Formula & System & Theory & Average Bader charge per Al atom [e] & Average Bader charge per In atom [e] & Average Bader charge per N atom [e] \\
\hline
In-substituted wurtzite AlN (25% of all cation sites) with substitution limited to every second c-plane cation layer & Al$_{36}$In$_{12}$N$_{48}$ supercell, zero stress & r2SCAN+rVV10 & 2.49 & 1.55 & -2.26 \\